Calculated properties

Compound  Case  Functional  Remark  Binding energy of H (positive for bound) referenced to the H interstitial 4.8 Å deep in 4H-SiC, EF at the valence-band maximum of 4H-SiC [eV]  Energy to release H into an interstitial site 4.8 Å into 4H-SiC, Fermi level mid-gap in 4H-SiC [eV]  Binding energy (bound if positive) versus interstitial H at a depth of 4.8 Å in 4H-SiC, Fermi energy at the CBM of 4H-SiC [eV]
C dangling bond with three Si neighbors and an added H atom near the 4H-SiC(0001)/Al₂O₃ interface  interface 2 (Al₂O₃ on the carbon face, (000-1), of 4H-SiC), 1.0 Å into the 4H-SiC  DFT-HSE06  one site in one model; a lower structure may be missing; a lower state of another sort isn't counted; this method missed its lab check  2.59  3.98  1.27